Calculated properties

crystal; space group; case; functional; remark; result
Ag2InSeS2; Cc; +3% biaxial strain in the (001) plane, other dimensions held; r²SCAN; doubtful: the average over energy may be far from the value at the Fermi level itself, and can even change the other way; density of states within about 0.4 eV of the Fermi energy 0.511 states/eV per atom
tetragonal VMnAl2; P4/mmm; (001) in-plane biaxial strain of +3%, no out-of-plane cell relaxation; SevenNet-0 (machine-learned potential); -; "strain energy Es 19.56 meV atom⁻¹; direction-averaged in-plane stress σip (positive for tension) 6.742 GPa"
trigonal Zr2NbS3Te3; P3m1; -; r2SCAN+D3(BJ); -; "density 5.538 g/cm³; average nearest-neighbor distance 2.684 Å; unit cell dimension a 3.698 Å; unit cell dimension c 19.10 Å; mean distance d_avg of the 6 nearest atoms from the Zr site 2.717 Å"
rhombohedral Sn5S2Se2Te; R3m; -; GAM; doubtful: it relaxed to a cell whose proportions differ from the given one's by over 8%; formation energy -0.30 eV per atom
tetragonal Sc2Pt8P; P4/mmm; -; SevenNet-l3i5 (machine-learned potential); -; formation energy -0.92 eV per atom
PbCaSn2O6; P4/mmm; -; PBEsol+D3; -; me* 0.25 m_0
triclinic C7H6N4Se; P-1; -; r2SCAN+D3(BJ); -; theoretical Eg^dir 1.976 eV
monoclinic Hf2TiSiO8; P2/m; at 6 GPa; r²SCAN; doubtful; me* 1.38 m_0
tetragonal BaPbCoGe2; I4mm; at the lattice parameters of BaPbRhGe2; PBEsol; -; theoretical E_gap 0.00 eV
Ag4InSn2Sb; Pmm2; -; PBEsol; -; "density of states within about 0.2 eV of the Fermi energy 0.402 states/eV per atom; Hill shear modulus 12.01 GPa; Young's modulus (Voigt–Reuss–Hill average) 34.15 GPa; Voigt-Reuss-Hill Poisson ratio ν_VRH 0.421; speed of sound (longitudinal, polycrystalline) 3.165 km s⁻¹; S-wave velocity of the polycrystalline material 1.169 km s⁻¹"
Al6NP3As2; Pm; -; MACE-MPA-0+D3(BJ) (machine-learned potential); -; lowest optical phonon frequency at Γ (imaginary shown as negative) 70.59 cm⁻¹
tetragonal Mg4LaAl3; P4/mmm; -1% biaxial strain parallel to (100); r²SCAN; -; "density of states within about 0.2 eV of the Fermi energy 0.351 states/eV per atom; strain energy Es 1.435 meV atom⁻¹; direction-averaged in-plane stress σip (positive for tension) -1.006 GPa"
rhombohedral HgMgS2; R3m; -; vdW-DF; -; lowest optical phonon frequency at Γ (imaginary shown as negative) 47.54 cm⁻¹
orthorhombic Na2FeC5N6H4O3; Pnnm; -3% biaxial strain parallel to (001); PBEsol; -; "strain energy Es 2.063 meV atom⁻¹; direction-averaged in-plane stress σip (positive for tension) -0.852 GPa"
ScAlCl6; -; nanosheet, +1.5% equibiaxial in-plane strain; PBEsol; -; E_vac − E_CBM 4.27 eV
monoclinic Nb4Ru5Ag; C2/m; -; r²SCAN; -; "density 10.38 g/cm³; average nearest-neighbor distance 2.630 Å; unit cell dimension a 14.55 Å; lattice parameter b 4.240 Å; unit cell dimension c 5.426 Å; conventional unit cell angle β 109.7 deg"
cubic CdPd2Zn; Fm-3m; -; PBEsol; -; lowest optical phonon frequency at Γ (imaginary shown as negative) 127.7 cm⁻¹
cubic TiPdGe; F-43m; -; HSE06; -; theoretical E_gap 0.99 eV
hexagonal NbS; P-6m2; [1-100] axis strained uniaxially by -0.75%; HISS; -; "density of states within about 0.2 eV of the Fermi energy 0.500 states/eV per atom; mean magnitude of the group velocity on the Fermi surface 7.260 10⁵ m/s; strain energy Es 0.611 meV atom⁻¹; applied uniaxial stress (σ > 0 for tension) -1.861 GPa"
rhombohedral Rb4CdAs2; R-3m; at the lattice parameters of K4CdAs2; r²SCAN; -; "hole effective mass (harmonic mean over directions) 1.680 m_0; Hill shear modulus 7.10 GPa; Young's modulus (Voigt–Reuss–Hill average) 19.31 GPa; elastic stiffness c11 34.81 GPa; elastic stiffness c12 18.24 GPa"
tetragonal AgCu2ZrSe4; I-42m; -; r²SCAN; -; "density 5.556 g/cm³; average nearest-neighbor distance 2.457 Å; unit cell dimension a 5.673 Å; unit cell dimension c 11.92 Å; mean distance d_avg of the 4 nearest atoms from the Zr site 2.556 Å"
monoclinic La2ScInO6; C2/m; -; PBEsol0; -; theoretical Eg^dir 6.543 eV
cubic VNbFe4; F-43m; at the lattice parameters of VReFe4; PBEsol+DMFT; -; "maximum long-time d-shell magnetic moment in the paramagnetic phase 0.723 Bohr magnetons; maximum short-time (τ = 0) d-shell moment 2.027 Bohr magnetons; ratio of the quasiparticle effective mass to the band mass 1.903"
rhombohedral SrMgS2O8; R-3; -; SevenNet-l3i5 (machine-learned potential); -; lowest optical phonon frequency at Γ (imaginary shown as negative) 82.35 cm⁻¹
tetragonal Mg6SnSiO2; P4/mmm; -; SevenNet-l3i5 (machine-learned potential); -; cell volume per atom 15.6 Å³/atom
monoclinic CuPtI6; C2/m; -; r2SCAN+D3(BJ); doubtful: the average over energy may be far from the value at the Fermi level itself, and can even change the other way; density of states within about 0.2 eV of the Fermi energy 0.661 states/eV per atom
cubic MnTaMoIr; F-43m; -; SCAN; doubtful; "density of states within about 0.2 eV of the Fermi energy 0.695 states/eV per atom; mean magnitude of the group velocity on the Fermi surface 2.885 10⁵ m/s; spin polarisation near the Fermi level 83.25 %; largest on-site spin moment 3.485 Bohr magnetons"
tetragonal SrPb2SnTe4; P4/mmm; -; PBEsol; -; me* 0.13 m_0
tetragonal HfZr2Zn3; P4/mmm; -; r²SCAN; -; theoretical E_gap 0.00 eV
tetragonal Rb2GeClBr5; I4mm; +0.8% biaxial strain parallel to (001); r²SCAN; doubtful; hole effective mass (harmonic mean over directions) 1.200 m_0
orthorhombic C6H6; Pbca; +1.5% biaxial strain parallel to (010); rVV10; -; "hole effective mass (harmonic mean over directions) 2.341 m_0; strain energy Es 0.161 meV atom⁻¹; direction-averaged in-plane stress σip (positive for tension) 0.175 GPa"
monoclinic MgMnW2O8; P2; uud state; PBEsol+SOC; -; total magnetic moment per atom 0.14 μB per atom